| Crystal | Symmetry | System | Method | Remark | Result |
|---|---|---|---|---|---|
| wurtzite AlN with Mg on 8.33% of the cation sites and O on 8.33% of the anion sites | - | stress-free, one quasi-random Al44Mg4N44O4 cell | r²SCAN+rVV10 | this method missed its lab check | ε_∞,⊥ 4.09; optical dielectric constant along the c-axis 4.27 |
| gas-phase reaction Sb(iBu)Cl2 → SbCl2 + iBu | - | - | a collision-limit estimate on r²SCAN-D4//PBE0-D3(BJ) | not checked against measurements | log10 of an upper bound on the high-pressure rate constant in s⁻¹ at 200 °C -4.2; log10 of an upper bound on the high-pressure rate constant in s⁻¹ at 300 °C 0.1; log10 of an upper bound on the high-pressure rate constant in s⁻¹ at 400 °C 3.0 |
| Si(001) surface with a 2×1 surface unit cell and Cl termination | - | reaction SiCl2(g) + Cl* → SiCl3* (insertion in a surface bond) at a surface Ge atom next to Si, 2.36 nm² cell | transition-state theory on ωB97M-V//r²SCAN+rVV10 with a CCSD(T) cluster correction | not checked against measurements | log10 of the rate in s⁻¹ per unoccupied site for gas-phase reactant at 1 Torr crossing the barrier at 400 °C -0.2; log10 of the rate in s⁻¹ per unoccupied site for gas-phase reactant at 1 Torr crossing the barrier at 600 °C 0.2; log10 of the rate in s⁻¹ per unoccupied site for gas-phase reactant at 1 Torr crossing the barrier at 800 °C 0.5; log10 of the rate in s⁻¹ per unoccupied site for gas-phase reactant at 1 Torr crossing the barrier at 1000 °C 0.7; common logarithm of the rate constant in s⁻¹ for the adsorbed reactant to cross the barrier at 400 °C 8.7; common logarithm of the rate constant in s⁻¹ for the adsorbed reactant to cross the barrier at 600 °C 9.4 |
| silicon nitride (Si3N4) | #176 | cleavage through a sheet of interstitial H in the (10-10) plane, β-Si3N4-type structure, 9.06 H per nm² or 2 per primitive cell of the plane, neutral cell, cut between atomic planes 1.24 Å apart, with Si outermost on both sides | r²SCAN | - | unrelaxed separation energy at an opening displacement of 0.25 Å 0.353 J/m2; unrelaxed separation energy at an opening displacement of 0.45 Å 0.874 J/m2; unrelaxed separation energy at an opening displacement of 0.5 Å 1.013 J/m2; unrelaxed separation energy at an opening displacement of 0.65 Å 1.427 J/m2; unrelaxed separation energy at an opening displacement of 0.9 Å 2.067 J/m2; unrelaxed separation energy at an opening displacement of 1.4 Å 2.703 J/m2 |
| amorphous Ga2O3 (a-Ga2O3) | - | O atom (bonded to 3 Ga; 2.67 Å from the defect) (the higher in coupling of 2 such) at an O vacancy holding two H (charge 0; as two H on metals; the missing O was bonded to 3 Ga; nearest metals Ga at 1.8 Å, Ga at 1.8 Å, Ga at 2.5 Å, Ga at 3.1 Å and Ga at 3.5 Å) | LAK on r²SCAN geometries | such values missed their lab check; a learned potential made the glass | ¹⁷O C_Q 5.32 MHz |
| an adlayer of atomic I on Si-terminated hexagonal MoSi2(10-11) | - | 1.07 nm² cell | optB88-vdW//rev-vdW-DF2 | not checked against measurements; the surface itself rearranges | E_f per adsorbate at 0.9 nm⁻² (average, referenced to I2(g)) -1.56 eV; E_f per adsorbate at 1.9 nm⁻² (average, referenced to I2(g)) -1.46 eV; E_f per adsorbate at 2.8 nm⁻² (average, referenced to I2(g)) -1.39 eV; E_f per adsorbate at 3.7 nm⁻² (average, referenced to I2(g)) -1.37 eV; E_f per adsorbate at 4.7 nm⁻² (average, referenced to I2(g)) -1.33 eV; E_f per adsorbate at 6.6 nm⁻² (average, referenced to I2(g)) -1.23 eV |
| CF3COOH on 4H-SiC(0001) terminated by one OH group per surface Si atom | - | coverage 1.02 per nm², intact | r²SCAN+rVV10 | an idealized termination | net QTAIM charge of the adsorbate -0.04 e; vacuum energy level shift on adsorption 0.61 eV |
| unsupported 6-cation-layer (100) slab cleaved from ferroelectric o-Hf0.5Zr0.5O2 (Pca21) | - | polar axis c, Hf and Zr in alternate planes, with 1 HF taken up on each face per 26 Å² cell | r²SCAN+rVV10 | not checked against measurements; sensitive to the arrangement of H | vacuum-level shift on going from the negatively to the positively polarised face -0.22 eV; IE shift vs. bare film (from bulk E_v, avg. of both faces) 0.14 eV |
| tantalum mononitride (TaN) | #187 | free-standing 1.01 nm thick (0001) film, 7 atomic layers, both faces Ta-terminated | r²SCAN | this method missed its lab check on elements' work functions; magnetic here, unlike the bulk, perhaps spuriously | workfunction ϕ 5.12 eV |
| gaseous SnMe3(OAc)⁺ | - | doublet, cation of: (acetato)trimethyltin | ωB97X-D3(BJ) | - | smallest tin–carbon internuclear separation (central atom to ligand) 2.093 Å; longest center-to-ligand Sn–C distance 2.598 Å; smallest tin–oxygen internuclear separation (central atom to ligand) 2.105 Å; longest center-to-ligand Sn–O distance 2.151 Å; narrowest C–Sn–C angle 92 °; widest angle at tin between two Sn–C bonds 136 ° |
| barium monogermanide (BaGe) | #63 | r2SCAN structure, axes c < a < b | GGA-PBEsol | - | average Fermi velocity 4.58 ×10⁵ m/s |
| low-density amorphous InGaZnO4 (4.75 g/cm³) | - | O vacancy holding one H (charge 0; as H on metal; the missing O was bonded to 2 In and 1 Zn; nearest metals Zn at 1.7 Å, In at 2.3 Å, In at 2.4 Å, Ga at 3.2 Å and Ga at 3.7 Å) | LAK on r²SCAN geometries | not checked against measurements; a learned potential made the glass; this form is never the stable one in HSE06 | square root of the second central moment of the full EPR spectrum due to In, Ga and H hyperfine interactions 494.9 mT; rms width of the whole ESR spectrum from In, Ga and H hyperfine coupling with the dominant nucleus omitted 32.0 mT; fractional spin participation ratio in a supercell of approximately 170 atoms 0.034 |
| plasma-free ALD of Rh metal on Rh(111) by successive pulses of RhH(PF3)4, O2 and NH3 | - | doses: 10 Pa for 2 s then 100 Pa for 10 s then 100 Pa for 10 s, with 5 s purges | a mean-field microkinetic model on optB88-vdW//rev-vdW-DF2 (worse than guessing on published processes) | this model missed its lab check; unlimited, CVD-like growth from an endless supply of gas; the precursor alone deposits more if its residues can form a compound | net Rh GPC at 400 °C 0.31 atoms/nm² |
| Hf0.5Zr0.5O2 + 3.12 at.% Ca (cation basis), orthorhombic Pbca, antipolar, with 1.56% of O sites empty to balance the dopant charge | - | clamped to the polar phase's (111) plane at -2% biaxial strain, in its own lowest orientation, one quasi-random Zr16Hf15CaO63 cell | HSE06 on r²SCAN+rVV10 geometries | not checked against measurements | calculated band gap E_g (counting any defect levels) 5.5 eV |
| gas-phase reaction HCl + cyclo[OSiH2OSiH2OSiH2] → HOSiH2OSiH2OSiH2Cl | - | second reactant: a molecular model of a siloxane ring of three Si; surface modeled: silica | ωB97M-V//ωB97X-D3(BJ) | - | Eckart transmission coefficient for the highest-energy transition state at 100 °C 1; Eckart transmission coefficient for the highest-energy transition state at 200 °C 1; Eckart transmission coefficient for the highest-energy transition state at 300 °C 1; Eckart transmission coefficient for the highest-energy transition state at 400 °C 1 |
| elementary step SiH(CH3)3* + * → SiH(CH3)2* + CH3* on Ir(111) | - | - | RPBE//rev-vdW-DF2 | not checked against measurements | reaction energy with each species adsorbed separately -0.48 eV |
| gaseous RuOF4 | - | 10 Pa in 100 Pa of N2 | ωB97M-V//PBE0-D3(BJ) | not checked against measurements | log10 of the fraction of formula units in monomeric form at equilibrium at 100 °C 0.0; log10 of the fraction of formula units in monomeric form at equilibrium at 200 °C 0.0; log10 of the fraction of formula units in monomeric form at equilibrium at 300 °C 0.0; log10 of the fraction of formula units in monomeric form at equilibrium at 400 °C 0.0 |
| 180° DW on (31-40) in wurtzite-type ZnO | - | an IDB* with a kink every 3½ cells, whose step moves those kinks, at +1% biaxial strain across the polar axis | r²SCAN | not checked against measurements | domain wall energy per unit area 172.3 mJ/m²; barrier to domain-wall propagation by one step, whole wall moving together 55.3 mJ/m²; polarisation change across the domain wall 160.7 μC/cm2 |
| H2O on hydroxylated monoclinic ZrO2(-111) with 4.5 bridging OH per nm² | - | coverage 0.75 per nm², intact | r²SCAN+rVV10 | a bond of the surface opens | net QTAIM charge of the adsorbate 0.01 e; vacuum energy level shift on adsorption -0.03 eV |
| monoclinic hafnia | #14 | vacancy-F pair (VO–FO), on the O site with 4 Hf neighbours at a mean 2.20 Å and the O site with 3 Hf neighbours at a mean 2.08 Å, net spin 0 μB at charge +1 and 1 μB at charge 0 | DD-r²SCAN | such barriers missed their lab check, and real ones can be far lower | Marcus barrier for conduction-band electron capture by the +1 charge state 0.02 eV |
| amorphous In-Ga-Zn oxide (In:Ga:Zn = 2:1:1) | - | In atom (bonded to 5 O; 2.75 Å from the defect) at interstitial H (charge +1; as a hydroxyl; nearest metals Zn at 2.4 Å, Ga at 2.5 Å, In at 2.6 Å, In at 2.7 Å and In at 2.7 Å) | LAK on r²SCAN geometries | such values missed their lab check, which had only other elements; a learned potential made the glass | C_Q(¹¹⁵In) -228 MHz |
| clean Cu(110) | - | reaction [C4H9S]* + Hf(NMe2)4 → NMe2* + [C4H9S]Hf(NMe2)3 (Hf(NMe2)4 = tetrakis(dimethylamido)hafnium) at a full inhibitor layer of butanethiol (bound by BuSH → C4H9S* + ½ H2; 5.6 per nm²), less one molecule per cell,, 1.08 nm² cell, gas at 10 Pa | transition-state theory on optB88-vdW//r²SCAN+rVV10 | not checked against measurements; a higher saddle may lie on the way; a surface atom is drawn up, over an unknown barrier; an inhibitor lifts off the surface, over an unknown barrier; from a constrained structure, not a true saddle; the true top may be higher; with estimated vibrations | log10 of the surface reaction rate constant relative to the adsorbed state, k in s⁻¹, T = 250 °C -11.3 |
| the gas-phase reaction GaH2(NiPr2) → GaH2 + NiPr2 | - | - | a collision-limit estimate on ωB97M(2)//PBE0-D3(BJ) | not checked against measurements | log10 of an upper bound on the high-pressure rate constant in s⁻¹ at 200 °C -18.3; log10 of an upper bound on the high-pressure rate constant in s⁻¹ at 300 °C -11.8; log10 of an upper bound on the high-pressure rate constant in s⁻¹ at 400 °C -7.3 |
| monoclinic (P21/c) HfO2 with Sc on 12.5% of the cation sites and compensating vacancies on 3.12% of the O sites | - | clamped to the polar phase's (111) plane at +2% biaxial strain, in its own lowest orientation, one quasi-random Hf28Sc4O62 cell | HSE06 on r²SCAN+rVV10 geometries | not checked against measurements | calculated band gap E_g (counting any defect levels) 5.2 eV |
| gas-phase negative ion formation via e⁻ + NiClBr → NiBr⁻ + Cl | - | - | PBE0-D3(BJ)//ωB97X-D3(BJ) | not checked against measurements; a ground state's spin is unsure | thermochemical onset at 0 K 2.37 eV |
| a-In–Ga–Zn–O with cation ratio In:Ga:Zn = 4:1:1 | - | O atom (of a hydroxyl; neighbours Ga at 1.96 Å (which has 4 O), In at 2.28 Å (5 O), In at 2.35 Å (5 O); H at 0.972 Å; 0.97 Å from the defect) at interstitial H (charge +1; as a hydroxyl; nearest metals Ga at 2.4 Å, In at 2.7 Å, In at 2.7 Å, Ga at 2.9 Å and Ga at 3.1 Å) | r²SCAN ΔSCF | a learned potential made the glass; without the cell's charged background, about 0.2 eV higher per unit of positive charge | O 1s core-level binding energy shift relative to the O average in the defect-free film 2.37 eV |
| amorphous In-Ga-Zn oxide (In:Ga:Zn = 1:1:2) | - | O atom (neighbours Ga at 1.88 Å (which has 4 O), Zn at 1.99 Å (5 O), Zn at 2.18 Å (4 O), In at 2.23 Å (6 O); 2.59 Å from the defect) at interstitial H (charge -1; as H on metal; nearest metals Zn at 1.7 Å, In at 2.1 Å, Zn at 2.3 Å, Ga at 2.6 Å and In at 3.2 Å) | r²SCAN | such values missed their lab check; a learned potential made the glass; usually not the lowest form at this charge | ¹⁷O C_Q 2.89 MHz; asymmetry η_Q of the quadrupole coupling tensor 0.78 |
| elementary step CCHCHCC* → CHCHCC* + C* on RhAl(110) with mixed Al/Rh termination | - | - | optB88-vdW//rev-vdW-DF2 | the same calculation in rev-vdW-DF2 missed its lab check; the barrier may be too low, as DFT didn't follow the whole path | E_a from the adsorbed reactant 2.05 eV |
| neutral Sn atom interacting with a neutral Pt atom in vacuum | - | lowest electronic state found, spin-unrestricted | scalar-relativistic r²SCAN | spin-contaminated, so the true ground state's may differ | net number of unpaired electrons at 0.6 Å 0.00 |
| L12 Al3Sc(111) / 7 atomic planes of N-terminated rock-salt TaN(111) / L12 Al3Sc(111) junction | - | listed from the bottom up, matched at 4:13:4 surface cells, strained by up to 2.1%, each crystal's close-packed rows turned from the last one's by 14° then 14°, the two leads aligned | r²SCAN + Landauer transport | this method missed its lab check on sharp joins of pure metals; an idealized interface | ASR (area-specific resistance) 11.0 fΩ m²; mean electron reflection probability 85.5 %; Landauer G/A 0.07791 ×10¹⁵ S/m² |
| wurtzite AlN co-doped with Zn (8.33% of cation sites) and Ti (8.33% of cation sites) | - | (0001) film at -1% biaxial strain, one quasi-random Al40Zn4Ti4N48 cell, single domain | r²SCAN | the same calculation in r2SCAN+rVV10 missed its lab check | substrate-clamped piezoelectric constant d33,f in the out-of-plane direction 4.04 pm/V |
| CH3C(CH)OH(ads) on Ni(111) | - | - | r²SCAN+rVV10//rev-vdW-DF2 | the same calculation in rev-vdW-DF2 missed its lab check | reaction energy to form it from the gases CH4, H2O and H2 2.89 eV |